DFT results

According to r²SCAN+rVV10, luzonite-type GaIn3As4 [No. 215] has a pressure derivative of the band gap of 94.2 meV/GPa, a calculated hydrostatic deformation potential of the gap (dE_g/dlnV) of -5.95 eV, a calculated volume deformation potential of the minimum direct band gap of -5.95 eV and a K of 63.1 GPa.

According to r²SCAN shifted to the HSE06 gap, UCs2O2F4 [No. 12] has a threshold energy for direct absorption of 1 per micrometer of 6.15 eV, a calculated absorption edge offset above E_g of 1.15 eV, a threshold energy for direct absorption of 10 per micrometer of 6.50 eV, an absorption coefficient at 589 nm from direct transitions of 0.00 per μm and a limiting efficiency of a 0.5-micrometre-thick solar cell based on the direct absorption spectrum of 0.0 %.

According to r²SCAN+rVV10, ZrCe2Rb2Se6 [No. 12] has a m_e*[010] of 0.86 m_e, an electron mass in a direction 20° away from the perpendicular to the b–c plane of 1.2 m_e and an electron effective mass along a direction 13° from [10−1] of 2.4 m_e.

At the r2SCAN level, InSc4 [No. 87] shows an interband imaginary permittivity ε″ at 0.5 eV of 56, an interband imaginary permittivity ε″ at 0.75 eV of 39, an interband imaginary permittivity ε″ at 1 eV of 28, an interband imaginary permittivity ε″ at 1.25 eV of 29, an interband imaginary permittivity ε″ at 1.5 eV of 25 and an interband imaginary permittivity ε″ at 2 eV of 19.

According to r2SCAN, IrCuCdH6 [C2] has a number of electrons in occupied 1s states per H atom of 1.2 and a VBM-referenced center of mass of the occupied H 1s partial DOS of -5.04 eV.

At the r2SCAN level, Ga2AuY2 [No. 12] shows a second-order elastic constant C11 of 157 GPa, a second-order elastic constant C12 of 55.6 GPa, a second-order elastic constant C13 of 51.3 GPa, a second-order elastic constant C22 of 163 GPa, a second-order elastic constant C23 of 58.3 GPa and a second-order elastic constant C33 of 136 GPa.

At the r²SCAN+rVV10 level, C19H17BrO2 [No. 2] shows a principal component of the electric field gradient at the bromine site of 74.1 ×10²¹ V/m², a Br quadrupolar asymmetry parameter η_Q of 0.14, a Br NQCC (absolute value) of 553 MHz and a highest zero-field quadrupole resonance frequency of the Br nuclei of 277 MHz.

At the r²SCAN+rVV10 level, ZnK2SiTe4 [No. 121] shows an avg. Bader vol. (K) of 21.0 Å^3, an avg. Bader vol. (Zn) of 16.7 Å^3, an avg. Bader vol. (Si) of 16.1 Å^3 and an avg. Bader vol. (Te) of 43.5 Å^3.